RuSi (ruthenium monosilicide) [Pm-3m], antimony-for-ruthenium substitution
functional: optB86b-vdW on r2SCAN geometries
remark: not checked against measurements; may not be converged with the cell's size
solution energy of Sb relative to bulk Sb and bulk Ru: 6.43 eV

wurtzite ZnO:Ce with 2.08% cation-site substitution and 2.08% of cation sites vacant for charge compensation, unstressed, disorder represented by a single Zn46CeO48 quasirandom cell
functional: GGA-PBEsol
remark: the same calculation in r2SCAN+rVV10 missed its lab check
basal-plane high-frequency permittivity ε∞,11, 3 ∥ c: 5.23
high-frequency relative permittivity ε∞ along c: 5.30

amorphous indium gallium zinc oxide with an atomic ratio of In:Ga:Zn = 2:3:1, O atom (bonded to 2 In and 1 Ga; 2.92 Å from the defect) at an O vacancy holding one H (charge -1; as H on metal; the missing O was bonded to 1 In, 2 Ga and 1 Zn; nearest metals In at 1.6 Å, Ga at 2.0 Å, Ga at 2.1 Å, Zn at 2.7 Å and Ga at 3.5 Å)
functional: HSE06 on r2SCAN geometries
remark: such values missed their lab check; a learned potential made the glass; it may ionize in a larger cell; metals trap two of the electrons, and in HSE06 such forms are almost never as stable as charge +1; the sign means little, as η is near 1
¹⁷O quadrupolar coupling constant C_Q: 4.57 MHz

O_i near the amorphous SiO2/amorphous InGaZnO4 interface, model 2, defect bonded to 2 In and 1 Zn at q = +1 and to 2 In and 1 Zn at q = -2, located in amorphous InGaZnO4 4.0 Å from interface 2
functional: HSE
remark: one site in one model; the defect moves or rebonds away from this site; its depth differs with its charge
total spin magnetic moment (q = -1): 1 μ_B
minimum bond length at the O atom (O–Zn bond), charge state -1: 1.968 Å
net atomic charge on the O atom from IAO population analysis, charge state -1: -0.71 e
largest Hirshfeld-projected spin on any one atom, an O atom, charge state -1: 0.58 μ_B

free-standing brookite TiO2(111) slab with 4 cation layers, indexed in a 9.2 × 5.4 × 5.1 Å basis, double-sided H2O adsorption, 4 per side per 74 Å² cell
functional: r2SCAN+rVV10
remark: not checked against measurements
average bond distance in metal layer 1 counting inward from the surface (mean of top and bottom): 1.935 Å
average bond distance in metal layer 2 counting inward from the surface (mean of top and bottom): 1.942 Å

2H-aluminum nitride, boron-for-aluminum substitution adjacent to a hafnium-for-aluminum substitution, charge 0, spin 1/2, about C1 symmetry, nucleus: Al with 4 N at 1.85 to 1.90 Å, 3.26 Å from the atom with the most spin
functional: PBEsol on HSE06 geometries
²⁷Al quadrupolar coupling constant: 2.32 MHz
site spin magnetisation (Voronoi-cell integration): 0.014 electrons

gas-phase dissociative electron attachment e⁻ + Cr(CO)4(NCMe) → Cr(CO)3(NCMe)⁻ + CO, NCMe: acetonitrile
functional: B2GP-PLYP-D3(BJ)//ωB97X-D3(BJ)
remark: not checked against measurements; the double hybrid and the other functionals disagree; spin-contaminated
Eth (thermochemical, 0 K): 0.46 eV

outward hopping of atomic S at the Rh(100) facet, 1.7 sulfur atoms per square nanometre, from its most stable site 2.15 to 4.3 Å down to its most stable site on the surface
functional: rev-vdW-DF2
remark: not checked against measurements; the saddle leads to a state with a displaced host atom
overall classical barrier height (ZPE excluded): 0.26 eV
barrier zero-point correction ΔZPE: -0.03 eV
rate prefactor ν at 300 °C: 1e+13 s⁻¹

dissociative electron capture by gaseous W(CO)3(PH3) to form the W(CO)2(PH3)⁻ anion and neutral CO
functional: CCSD(T)//ωB97X-D3(BJ)
remark: not checked against measurements
Eth (thermochemical, 0 K): 0.66 eV

alpha-Al2O3 [R-3c], Si on Al's site next to Si on Al's site, charge +1, spin 1/2, about C1 symmetry, nucleus: Si with 3 O at 1.70 to 1.73 Å, part of the defect and with the most spin
functional: PBEsol on HSE06 geometries
remark: this charge is never the stable one; the isotropic part lacks core polarization
Si-29 contact hyperfine constant: -2216 MHz
axial spin-dipolar term b of the ²⁹Si A-tensor (A∥ = a_iso + 2b): -40.6 MHz

gas-phase oxidative addition Ru(acac)2(CO) + N2H4 → Ru(acac)2(NH2)2(CO), acac: acetylacetonate
functional: PW6B95-D3(BJ)//ωB97X-D3(BJ)
remark: the same calculation in ωB97M-V missed its lab check on activation energies; spin-contaminated
298 K enthalpy of the transition structure for elementary step 1 of 2 on the singlet PES relative to infinitely separated reactants: 18.4 kJ mol⁻¹

HfC (hafnium carbide) [Fm-3m], dissolved Re, chemical potentials bounded by the elemental phases or spontaneous vacancy formation, competing compounds not considered
functional: optB86b-vdW on r2SCAN geometries
remark: not checked against measurements
equilibrium interstitial diffusion activation energy Q in the Hf-rich limit, measured from its lowest-energy site: 8.10 eV
equilibrium interstitial diffusion activation energy Q in the C-rich limit, measured from its lowest-energy site: 9.52 eV